Computed values

At the LAK on r2SCAN geometries level, an O atom (bonded to 1 In and 3 Zn; to 2 In and 2 Zn without the defect; 2.95 Å from the defect) at interstitial H (charge -1; as H on metal; nearest metals Zn at 1.7 Å, Zn at 1.8 Å, Ga at 3.3 Å, In at 3.5 Å and In at 3.6 Å) in amorphous InGaZnO4 with a low mass density of 5.24 g cm⁻³ (remark: such values missed their lab check; a learned potential made the glass; usually not the lowest form at this charge; includes a lasting rearrangement of the glass) shows a quadrupole coupling C_Q of ¹⁷O of 2.92 MHz.